Simulation summary

Formula, Case, Method, Remark, Result
"Al(C2H5)3* dissociation to Al(C2H5)2* + C2H5* on Ir-precovered IrAl(110) (Al/Ir termination, 15.6 Ir adatoms nm⁻²)", simulation cell of 1.02 nm² in the surface plane, harmonic transition-state theory on rev-vdW-DF2, "this method missed its lab check on clean surfaces' barriers; a bond is so stretched that an adsorbate may be little more than its pieces; an adsorbed state may be short-lived; it may split as it lands; no saddle, as the path falls straight to the products; may be too fast, as any rise to the separated fragments isn't counted", log₁₀ of the forward rate constant kf (s⁻¹) at 200 °C 11.4; log₁₀ of the forward rate constant kf (s⁻¹) at 300 °C 11.5; log₁₀ of the forward rate constant kf (s⁻¹) at 400 °C 11.5
elementary step Ir(cyclo[CCHCHCHCH])(ads) → Ir(ads) + cyclo[CCHCHCHCH](ads) on the Ir(100) surface, -, harmonic transition-state theory on rev-vdW-DF2, "this method missed its lab check on barriers; an adsorbate's ring lies on the surface, and has nearly left its metal", log₁₀ of the forward rate constant kf (s⁻¹) at 200 °C 7.5; log₁₀ of the forward rate constant kf (s⁻¹) at 300 °C 8.5; log₁₀ of the forward rate constant kf (s⁻¹) at 400 °C 9.2
elementary step cyclo[C(CHCH2)CHCHCHCH]_ads → cyclo[C(CHCH)CHCHCHCH]_ads + H_ads at the Al-terminated Ni2Al3(10-11) surface, -, harmonic transition-state theory on rev-vdW-DF2, this method missed its lab check on barriers, "log₁₀ of the forward rate constant kf (s⁻¹) at 200 °C -4.0; log₁₀ of the forward rate constant kf (s⁻¹) at 300 °C -1.0; log₁₀ of the forward rate constant kf (s⁻¹) at 400 °C 1.2; 300 °C reverse rate constant per site at unit coverages, log10(k/s⁻¹) 0.7"
the reaction N2H4* → 2 NH2* on Ru(0001) precovered with 1.9 (MeCp) per nm², 1.59 nm² cell, harmonic transition-state theory on r2SCAN+rVV10//rev-vdW-DF2, the same calculation in rev-vdW-DF2 missed its lab check on clean surfaces' barriers, "log₁₀ of the forward rate constant kf (s⁻¹) at 200 °C 8.9; log₁₀ of the forward rate constant kf (s⁻¹) at 300 °C 9.5; log₁₀ of the forward rate constant kf (s⁻¹) at 400 °C 9.9; 300 °C reverse rate constant per site at unit coverages, log10(k/s⁻¹) -8.2"
decomposition of adsorbed SiH3OCH(CH3)2 to adsorbed CH3CH(CH3)O and adsorbed SiH3 on Si/Ti-terminated Ti5Si3(0001), -, harmonic transition-state theory on optB88-vdW//rev-vdW-DF2, "the same calculation in rev-vdW-DF2 missed its lab check on barriers; the program warned about an electronic state; the barrier may be too low, as DFT didn't follow the whole path; it probably has a faster way to split", "log₁₀ of the forward rate constant kf (s⁻¹) at 200 °C 10.1; log₁₀ of the forward rate constant kf (s⁻¹) at 300 °C 10.7; log₁₀ of the forward rate constant kf (s⁻¹) at 400 °C 11.0; 300 °C reverse rate constant per site at unit coverages, log10(k/s⁻¹) -0.8; base-10 logarithm of the reactive sticking coefficient at 300 °C 0.0"
reaction AlH3(N(CH3)3)* → AlH2(N(CH3)3)* + H* on Al-terminated RuAl(100) precovered with 1.9 chd per nm², "1.61 nm² cell, chd: 1,3-cyclohexadiene", harmonic transition-state theory on rev-vdW-DF2, "this method missed its lab check on clean surfaces' barriers; may be too fast, as any rise to the separated fragments isn't counted", "log₁₀ of the forward rate constant kf (s⁻¹) at 200 °C 5.9; log₁₀ of the forward rate constant kf (s⁻¹) at 300 °C 7.2; log₁₀ of the forward rate constant kf (s⁻¹) at 400 °C 8.1; log10 of the probability of reaction per impinging gas molecule at 300 °C, provided the layer does not block it 0.0"
reaction Al(CH3CH(CH2)CH3)2I* → Al(CH3CH(CH2)CH3)I* + CH3CH(CH2)CH3* on Al/Cu-terminated θ-CuAl2(101), -, harmonic transition-state theory on r2SCAN+rVV10//rev-vdW-DF2, the same calculation in rev-vdW-DF2 missed its lab check on barriers, "log₁₀ of the forward rate constant kf (s⁻¹) at 200 °C 10.5; log₁₀ of the forward rate constant kf (s⁻¹) at 300 °C 10.8; log₁₀ of the forward rate constant kf (s⁻¹) at 400 °C 11.0; 300 °C reverse rate constant per site at unit coverages, log10(k/s⁻¹) 7.7; base-10 logarithm of the reactive sticking coefficient at 300 °C 0.0"
the reaction CH3CHCH2* → CH3CCH2* + H* on Hf/N-terminated HfN(100), -, harmonic transition-state theory on optB88-vdW//rev-vdW-DF2, the same calculation in rev-vdW-DF2 missed its lab check on barriers, "log₁₀ of the forward rate constant kf (s⁻¹) at 200 °C 4.2; log₁₀ of the forward rate constant kf (s⁻¹) at 300 °C 5.8; log₁₀ of the forward rate constant kf (s⁻¹) at 400 °C 6.9; 300 °C reverse rate constant per site at unit coverages, log10(k/s⁻¹) 5.2; base-10 logarithm of the reactive sticking coefficient at 300 °C -1.7"
the reaction Co(CH2CHCH2)(CO)3* → Co(CH2CHCH2)(CO)2* + CO* on Co/Si-terminated CoSi(100) precovered with 5.1 CH3 per nm², 1.56 nm² cell, harmonic transition-state theory on RPBE//rev-vdW-DF2, "may be too fast, as any rise to the separated fragments isn't counted; the reactant is unbound in this method, so this means little", log₁₀ of the forward rate constant kf (s⁻¹) at 200 °C 8.4; log₁₀ of the forward rate constant kf (s⁻¹) at 300 °C 9.2; log₁₀ of the forward rate constant kf (s⁻¹) at 400 °C 9.9
the reaction CH3C(CH)NC(CH2)NC(CH2)CH3* → CH3C(CH)NC(CH2)NC(CH2)CH2* + H* on Al/Cu-terminated η2-CuAl(001) (axes b < c < a), -, harmonic transition-state theory on RPBE//rev-vdW-DF2, -, "log₁₀ of the forward rate constant kf (s⁻¹) at 200 °C 1.1; log₁₀ of the forward rate constant kf (s⁻¹) at 300 °C 3.0; log₁₀ of the forward rate constant kf (s⁻¹) at 400 °C 4.5; 300 °C reverse rate constant per site at unit coverages, log10(k/s⁻¹) 8.6"
hfac* + CH3OH* → Hhfac* + CH3O* on Rh(100), "Hhfac: hexafluoroacetylacetone (enol), hfac: hexafluoroacetylacetonate", harmonic transition-state theory on rev-vdW-DF2, this method missed its lab check on barriers; a lower minimum lies just before the saddle, "log10 of the forward rate constant in s⁻¹ at 200 °C, per site at unit coverages 13.0; log10 of the forward rate constant in s⁻¹ at 300 °C, per site at unit coverages 12.7; log10 of the forward rate constant in s⁻¹ at 400 °C, per site at unit coverages 12.5"
RuF5* → RuF4* + F* on Ru/Si-terminated RuSi(110) (CsCl-type) with 10.3 F per nm² already adsorbed, simulation cell of 0.97 nm² in the surface plane, harmonic transition-state theory on optB88-vdW//rev-vdW-DF2, "the same calculation in rev-vdW-DF2 missed its lab check on clean surfaces' barriers; the surface itself rearranges; the layer rearranges into a lower form than its reference; an adsorbed state may be short-lived; the layer has a lower arrangement that the search missed; counts from the reactant's rearranged layer; the top may be too high, as its layer is in a higher form than the reactant's; the search may have missed a lower arrangement of the layer; may include a further rebuilding of the surface; the layer is metastable; no saddle was found on the path; may be too fast, as any rise to the separated fragments isn't counted", log₁₀ of the forward rate constant kf (s⁻¹) at 200 °C 9.0; log₁₀ of the forward rate constant kf (s⁻¹) at 300 °C 9.9; log₁₀ of the forward rate constant kf (s⁻¹) at 400 °C 10.5
reaction Co(CH3CH(CH2)CH3)(tmeda)Cl* → Co(CH3C(CH2)CH3)(tmeda)Cl* + H* on Al/Co-terminated CoAl(110), tmeda: tetramethylethylenediamine, harmonic transition-state theory on optB88-vdW//rev-vdW-DF2, "the same calculation in rev-vdW-DF2 missed its lab check on barriers; a bond is so stretched that an adsorbate may be little more than its pieces; the barrier may be far too high, as the path may not begin at the reactant's lowest pose", "log₁₀ of the forward rate constant kf (s⁻¹) at 200 °C 4.6; log₁₀ of the forward rate constant kf (s⁻¹) at 300 °C 6.1; log₁₀ of the forward rate constant kf (s⁻¹) at 400 °C 7.2; 300 °C reverse rate constant per site at unit coverages, log10(k/s⁻¹) 5.5"
the reaction AlH(CH3)2* → AlH(CH3)* + CH3* on Al/Ni-terminated NiAl(110) precovered with 3.0 Me-amd per nm², "1.64 nm² cell, Me-amd: N,N'-dimethylacetamidinate", harmonic transition-state theory on optB88-vdW//rev-vdW-DF2, "the same calculation in rev-vdW-DF2 missed its lab check on clean surfaces' barriers; the barrier may be too high, as the path starts above the reactants' lowest state; the layer rearranges into a higher form than its reference, and a lower one may exist", "log₁₀ of the forward rate constant kf (s⁻¹) at 200 °C 4.9; log₁₀ of the forward rate constant kf (s⁻¹) at 300 °C 6.1; log₁₀ of the forward rate constant kf (s⁻¹) at 400 °C 7.0; 300 °C reverse rate constant per site at unit coverages, log10(k/s⁻¹) 4.5; log10 of the probability of reaction per impinging gas molecule at 300 °C, provided the layer does not block it -5.3"
the reaction CH3CH2I* → C2H5* + I* on Mo(110) precovered with 1.7 PhEt per nm², "1.75 nm² cell, PhEt: ethylbenzene", harmonic transition-state theory on RPBE//rev-vdW-DF2, a structure isn't fully relaxed; the search may have missed a lower arrangement of the layer, "log₁₀ of the forward rate constant kf (s⁻¹) at 200 °C 8.5; log₁₀ of the forward rate constant kf (s⁻¹) at 300 °C 9.3; log₁₀ of the forward rate constant kf (s⁻¹) at 400 °C 9.9; 300 °C reverse rate constant per site at unit coverages, log10(k/s⁻¹) -4.6"
splitting of surface-bound Si3H8 into adsorbed SiH3SiH2SiH2 and one hydrogen adatom on the silicon-terminated (111) face of CoSi2 precovered with 9.0 chlorine atoms per square nanometer, simulation cell of 1.12 nm² in the surface plane, harmonic transition-state theory on rev-vdW-DF2, "this method missed its lab check on clean surfaces' barriers; the surface itself rearranges; the layer rearranges into a higher form than its reference, and a lower one may exist; may include a further rebuilding of the surface; a lower path may have been missed", "log₁₀ of the forward rate constant kf (s⁻¹) at 200 °C -8.9; log₁₀ of the forward rate constant kf (s⁻¹) at 300 °C -5.3; log₁₀ of the forward rate constant kf (s⁻¹) at 400 °C -2.7; 300 °C reverse rate constant per site at unit coverages, log10(k/s⁻¹) 1.0; log10 of the probability of reaction per impinging gas molecule at 300 °C, provided the layer does not block it -18.6"
reaction Sc(Me-amd)Cp2* → ScCp2* + Me-amd* on Al/Sc-terminated Al3Sc(111) precovered with 6.9 H per nm², "2.03 nm² cell, Me-amd: N,N'-dimethylacetamidinate", harmonic transition-state theory on RPBE//rev-vdW-DF2, "the search may have missed a lower arrangement of the layer; only an estimate, as no saddle converged; may be too fast, as any rise to the separated fragments isn't counted; further bonds break past the saddle; the reactant is unbound in this method, so this means little", log₁₀ of the forward rate constant kf (s⁻¹) at 200 °C -9.3; log₁₀ of the forward rate constant kf (s⁻¹) at 300 °C -5.8; log₁₀ of the forward rate constant kf (s⁻¹) at 400 °C -3.4
conversion of surface-bound WO2Cl2 and AlH2 into surface-bound AlH2Cl and WO2Cl on W(110), -, harmonic transition-state theory on rev-vdW-DF2, this method missed its lab check on barriers; a pose with a barely broken bond is lower; an earlier saddle may be higher, "log10 of the forward rate constant in s⁻¹ at 200 °C, per site at unit coverages 10.9; log10 of the forward rate constant in s⁻¹ at 300 °C, per site at unit coverages 11.0; log10 of the forward rate constant in s⁻¹ at 400 °C, per site at unit coverages 11.2"
the reaction Rh(CH2CHCH2)(CH2CHCH)* → Rh(CH2CHCH2)* + CH2CHCH* on Al/Rh-terminated RhAl(110) precovered with 3.0 I per nm², 1.01 nm² cell, harmonic transition-state theory on r2SCAN+rVV10//rev-vdW-DF2, "the same calculation in rev-vdW-DF2 missed its lab check on clean surfaces' barriers; the barrier may be too high, as the path starts above the reactants' lowest state; the saddle has no imaginary mode on a rigid slab; the barrier may be too low, as DFT didn't follow the whole path", "log₁₀ of the forward rate constant kf (s⁻¹) at 200 °C -3.6; log₁₀ of the forward rate constant kf (s⁻¹) at 300 °C -0.6; log₁₀ of the forward rate constant kf (s⁻¹) at 400 °C 1.4; 300 °C reverse rate constant per site at unit coverages, log10(k/s⁻¹) 0.3"
dissociation of adsorbed SiH3N(CH3)2 into adsorbed N(CH3)2 and SiH3 on Si-terminated Mo3Si(110) with 16.3 preadsorbed O atoms per nm², simulation cell of 1.35 nm² in the surface plane, harmonic transition-state theory on optB88-vdW//rev-vdW-DF2, "the same calculation in rev-vdW-DF2 missed its lab check on clean surfaces' barriers; the surface itself rearranges; the layer rearranges into a lower form than its reference; it may split as it lands; the barrier may be too high, as the path starts above the reactants' lowest state; counts from the reactant's rearranged layer; the top may be too high, as its layer is in a higher form than the reactant's; the search may have missed a lower arrangement of the layer; may include a further rebuilding of the surface; may be too fast, as any rise to the separated fragments isn't counted", log₁₀ of the forward rate constant kf (s⁻¹) at 200 °C -13.2; log₁₀ of the forward rate constant kf (s⁻¹) at 300 °C -8.7; log₁₀ of the forward rate constant kf (s⁻¹) at 400 °C -5.5
surface reaction chd(ads) → cyclo[CH2CHCHCHCHCH](ads) + H(ads) on Pt(111), "chd: 1,3-cyclohexadiene", harmonic transition-state theory on rev-vdW-DF2, this method missed its lab check on barriers, "log₁₀ of the forward rate constant kf (s⁻¹) at 200 °C 7.2; log₁₀ of the forward rate constant kf (s⁻¹) at 300 °C 8.3; log₁₀ of the forward rate constant kf (s⁻¹) at 400 °C 9.0; 300 °C reverse rate constant per site at unit coverages, log10(k/s⁻¹) 4.2; base-10 logarithm of the reactive sticking coefficient at 300 °C 0.0"
reaction SiH3CH3* → CH3* + SiH3* on Si/Ti-terminated C54-TiSi2(131) (axes a < b < c), -, harmonic transition-state theory on rev-vdW-DF2, "this method missed its lab check on barriers; a lower path, on which other bonds change too, may exist", "log₁₀ of the forward rate constant kf (s⁻¹) at 200 °C 0.2; log₁₀ of the forward rate constant kf (s⁻¹) at 300 °C 2.3; log₁₀ of the forward rate constant kf (s⁻¹) at 400 °C 3.7; 300 °C reverse rate constant per site at unit coverages, log10(k/s⁻¹) -0.5; base-10 logarithm of the reactive sticking coefficient at 300 °C -4.0"
dissociation of adsorbed SiH3N(CH3)2 into adsorbed N(CH3)2 and SiH3 on Si-terminated TaSi2(10-12) with 15.7 preadsorbed F atoms per nm², simulation cell of 1.53 nm² in the surface plane, harmonic transition-state theory on optB88-vdW//rev-vdW-DF2, "the same calculation in rev-vdW-DF2 missed its lab check on clean surfaces' barriers; the surface itself rearranges; the layer rearranges into a lower form than its reference; it may split as it lands; the layer has a lower arrangement that the search missed; the barrier may be too high, as the path starts above the reactants' lowest state; counts from the reactant's rearranged layer; the top may be too high, as its layer is in a higher form than the reactant's; the search may have missed a lower arrangement of the layer; may include a further rebuilding of the surface; only an estimate, as no saddle converged; may be too fast, as any rise to the separated fragments isn't counted", log₁₀ of the forward rate constant kf (s⁻¹) at 200 °C -10.4; log₁₀ of the forward rate constant kf (s⁻¹) at 300 °C -6.6; log₁₀ of the forward rate constant kf (s⁻¹) at 400 °C -3.9
surface reaction Ta(CH3O)2(NH2)* → Ta(CH3O)(NH2)* + CH3O* on the N termination of ε-phase TaN(10-11), -, harmonic transition-state theory on rev-vdW-DF2, this method missed its lab check on barriers, "log₁₀ of the forward rate constant kf (s⁻¹) at 200 °C 8.0; log₁₀ of the forward rate constant kf (s⁻¹) at 300 °C 9.0; log₁₀ of the forward rate constant kf (s⁻¹) at 400 °C 9.7; 300 °C reverse rate constant per site at unit coverages, log10(k/s⁻¹) 4.8"